Calculated properties

| compound | space group | case | method | remark | result |
|---|---|---|---|---|---|
| RuCpEt(CO)2 adsorbed on bare W(110) | - | molecularly adsorbed at 0.88 per nm² | r2SCAN+rVV10 | - | sum of the net atomic Bader charges over the adsorbate -2.32 e; adsorption-induced work function change -1.14 eV |
| the aqueous conversion of [In(NH2OH)(OH)(H2O)4]²⁺ (octahedral, singlet, ligand bound by 1 O on N, protonated at amine N) to [In(NH2OH)(OH)(H2O)4]²⁺ (octahedral, singlet, ligand bound by 1 amine N, protonated at O on N) | - | ligand, in any protonation state: hydroxylamine | LC-ωPBE-D3(BJ)/SMD//B3LYP-D4 with no outer waters | not checked against measurements | change in standard Gibbs free energy at 25 °C 9.8 kJ mol⁻¹ |
| Ge substituting for one Sc atom at a depth of 0.2 Å in Al/Sc-terminated Al₃Sc(111) | - | - | r2SCAN+rVV10 on rescaled rev-vdW-DF2 geometries | the same calculation in rev-vdW-DF2 missed its lab check on pure metals | Ge-for-Sc substitution energy vs. solid germanium and scandium 2.23 eV; energy of the impurity at this site relative to the same kind of site 4.9 Å deep (negative means more stable here) -1.15 eV |
| Ta (tantalum) | Im3̄m | pure shear stress on the (110) plane in the [11̄0] direction | RPBE | - | true stress in shear at 14% strain 4.41 GPa; true stress in shear at 17.5% strain 5.73 GPa |
| gaseous TeO2Br2⁺ | - | doublet, cation of: dibromodioxotellurium | ωB97X-D3(BJ) | - | minimum Hirshfeld atomic spin population ρ_s(O) 0.01; maximum Hirshfeld spin population on a single O atom 0.93; minimum Hirshfeld atomic spin population ρ_s(Br) -0.01; maximum Hirshfeld spin population on a single Br atom 0.04 |
| gaseous Bi(iBu)3 | - | - | PBE0-D3(BJ) | - | dipole moment 0.28 D; HOMO energy, E_HOMO -6.18 eV; computed ΔE_HOMO-LUMO 5.96 eV; zero-point vibrational energy (ZPVE) 955.4 kJ mol⁻¹; S°_298 599 J/(mol K); harmonic wavenumber of the most intense infrared absorption 3116 cm-1 |
| Ge–S bond cleavage in GeH₂(OH)-SGeH₃ (a cluster model of GeS₂) by HCl in aqueous solution | - | reactants plus 3 explicit H2O, preformed etchant complex conc. 1 M, direct non-adduct route | PBE0-D3(BJ)/SMD//B3LYP-D4 | this method missed its lab check | complexation free energy at 25 °C (reactant complex minus separated reactants) 9.7 kJ mol⁻¹; free energy of activation (ΔG‡) measured from the separate reactants for Ge-S bond rupture accompanied by Ge-Cl bond formation and hydrogen transfer at 25 °C 56.4 kJ mol⁻¹; free energy of the product complex with respect to the isolated reactants at 25 °C 28.5 kJ mol⁻¹ |
| C₂H₇NO(aq) ⇌ H⁺(aq) + C₂H₆NO⁻(aq) | - | ligand, in any protonation state: ethanolamine | LC-ωPBE-D3(BJ)/SMD//B3LYP-D4 with no outer waters and a literature proton hydration energy | the same calculation in ωB97M-V/SMD missed its lab check; the method's mean absolute error on like measurements is 3.8 log units | acidity constant pK_a at 25 °C 26.7 |
| 1-dimethylamino-2-methyl-2-propanol adsorbed on α-cristobalite SiO2(101) with 4.9 single silanols per nm² | - | molecularly adsorbed at 0.61 per nm² | rev-vdW-DF2//r2SCAN+rVV10 | the same calculation in r2SCAN+rVV10 missed its lab check | adsorption energy (negative if bound) -1.26 eV |
| Cd1 Hg2 | I4/mmm | after r2SCAN structural relaxation | r2SCAN with spin–orbit coupling | the lattice has imaginary phonons at 295 K in one or more functionals | v_F (Fermi-surface average) 13.5 ×10⁵ m/s |
| addition channel of the gas-phase MoO₂Cl₂ + N₂H₄ reaction leading to MoO(NH₂NH)(OH)Cl₂ | - | - | ωB97X-D3(BJ) | - | entropy of reaction at 298 K and 1 bar -177.4 J/(mol K); ΔZPE_rxn 7.5 kJ mol⁻¹ |
| TiN(111), with a full layer of O in the places of the next N, after adsorbing 9.7 F per nm² | - | reaction 1/2 F2(g) → F(surface), lateral cell area of 0.93 nm² | RPBE//r2SCAN+rVV10 | not checked against measurements; a rebuilt layer, which a real surface needn't reach | mean ΔE_rxn from zero up to this coverage -3.37 eV; incremental reaction energy, averaged from 6.5 per nm² up to this coverage -3.21 eV |